First-principles data

harmonic transition-state theory on r²SCAN+rVV10//rev-vdW-DF2 gives the reaction chd* → cyclo[CH2CHCHCHCHCH]* + H* on Rh(111) precovered with 6.0 Cl per nm² (1.01 nm² cell, chd: 1,3-cyclohexadiene) (remark: the same calculation in rev-vdW-DF2 missed its lab check on clean surfaces' barriers; the layer rearranges into a higher form than its reference, and a lower one may exist; the slab's lower magnetic state isn't used; may be too fast, as any rise to the separated fragments isn't counted) a log10 of the forward rate constant in s⁻¹ (200 °C) of 12.5, a log10 of the forward rate constant in s⁻¹ (300 °C) of 12.5 and a log10 of the forward rate constant in s⁻¹ (400 °C) of 12.6.